Simulation summary

PET-MAD-S 1.6 (machine-learned potential) run on Ta2ZnGa3 (R-3m) finished: formation energy = -0.16 eV/atom